When a dilute solid solution of copper in Re2Ru3Os2Ir5 (No. 38) is calculated with DFT-r2SCAN, the dissolution energy of copper is 0.74 eV, the dissolution energy of copper at saturation is 0.74 eV and the Cu solute misfit volume ΔV is -1.5 Å³.